Formula	Symmetry	System	Theory	Ionization energy [eV]
AlFO	Pnma	(100) surface plane	r2SCAN+rVV10	7.8